DFT results

We ran PBEsol on HSE06 geometries on a substitutional chromium impurity at the boron site in BN (space group F-43m) (charge -1, spin 2, about Cs symmetry, nucleus: B with 4 N at 1.51 to 1.59 Å, 2.58 Å from the atom with the most spin, mean of 4 alike) and found that its ¹¹B isotropic HFCC is 3.28 MHz, its dipolar hyperfine coupling T of ¹¹B (A∥ = a_iso + 2T) is 1.16 MHz, its ¹¹B nuclear quadrupole coupling eQV_zz/h is -0.46 MHz and its net spin within the atom's Voronoi cell is 0.025 electrons.
We ran PBEsol on HSE06 geometries on the complex formed by a substitutional boron impurity at the carbon site and a substitutional nitrogen impurity at the carbon site in zinc-blende SiC (3C polytype, charge +1, spin 1/2, about Cs symmetry, nucleus: B with 4 Si at 1.91 to 1.98 Å, part of the defect and with the most spin) and found that its ¹¹B isotropic HFCC is 7.75 MHz, its dipolar hyperfine coupling T of ¹¹B (A∥ = a_iso + 2T) is 16.0 MHz, its ¹¹B nuclear quadrupole coupling eQV_zz/h is 1.37 MHz and its net spin within the atom's Voronoi cell is 0.229 electrons.